DFT results

formula; symmetry; functional; remark; calculated onset above band gap [eV]; onset of direct absorption at 10 per μm [eV]; direct absorption at 589 nm [per μm]; efficiency of an ideal solar cell 0.5 μm thick by direct absorption [%]
trigonal PdIrF6; No. 163; r2SCAN shifted to the HSE06 gap; -; 0.08; 2.36; 1.9; 17.4
AsP3; R3m; r2SCAN+rVV10 shifted to the HSE06 gap; -; 1.40; 2.67; 1.5; 4.2
rhombohedral Ba3Bi2; No. 167; r2SCAN+rVV10 shifted to the HSE06 gap; -; 0.13; 1.84; 29; 27.7
tetragonal PaP2S6; No. 84; r2SCAN+rVV10 shifted to the HSE06 gap; -; 0.00; 4.38; 0.00; 12.2
monoclinic Tl3NdEr2S6; No. 12; r2SCAN+rVV10 shifted to the HSE06 gap; 4f levels left out; 1.02; 3.64; 0.00; 2.3
hexagonal zinc telluride (ZnTe); No. 186; r2SCAN shifted to the HSE06 gap+SOC; -; 0.10; 3.26; 0.60; 18.5
cinnabar-type mercury(II) selenide; -; r2SCAN+rVV10 shifted to the HSE06 gap; -; 0.20; 2.68; 3.1; 25.4
monoclinic Ca3Al2N4; No. 12; r2SCAN shifted to the HSE06 gap; -; 0.29; 3.73; 0.00; 8.3